Simulation summary

* Im-3m W(100) on P2/c InTaO4(010): r2SCAN+rVV10 with HSE06 band edges (remark: this method failed a lab check: a barrier's change between two metals on one substrate) electron barrier 0.94 eV, hole barrier 4.42 eV
* cubic molybdenum (100)/hexagonal gadolinium indate (10-10) junction: r2SCAN+rVV10 shortest distance across 2.08 Å, interface dipole 1.21 eV
* I4/mmm Mn3Ga(100) on P6/mmm YCo5(10-10): r2SCAN+rVV10 work of separation 3.55 J/m², shortest distance across 2.33 Å, contact potential -0.53 eV
* cubic iron rhodium (110)/trigonal MgBe2N2 (10-11) junction: r2SCAN+rVV10 (remark: this method failed a lab check: work of separation) work of separation 1.39 J/m²